DFT results

We ran r²SCAN on AcInSb2 (Cmcm) and found that its energy above competing phases is 63 meV/atom and its states at Fermi level is 0.24 per eV per atom. When ScI3 (R-3) is calculated with vdW-DF-cx, the density is 4.80 g/cm³ and the energy above competing phases is -230 meV/atom. Experimentally, it has a density of 4.65 g/cm³. We ran r2SCAN+rVV10 on Ti2CBr2 (P-3m1) and found that its density is 5.19 g/cm³, its energy above competing phases is -33 meV/atom, its cohesive energy is 5.38 eV/atom and its states at Fermi level is 0.24 per eV per atom. We ran r2SCAN with independent particles and HSE06's gap, where absorption reaches 1 per μm on Sb4O5 (P3m1) (remark: by direct transitions alone, 0.20 eV above the indirect gap) and found that its photon energy at which absorption reaches 1 per μm is 3.11 eV.